HSE06 gives orthorhombic YZrNO2 (space group I2_12_12_1) (pressure: 4 GPa) a V/N of 12.9 Å³/atom. r²SCAN+D3(BJ) gives C4H12F4O2Se2Sn2 (space group P-1) a min. optical phonon freq. at Γ (imag. as negative) of 49.89 cm^-1.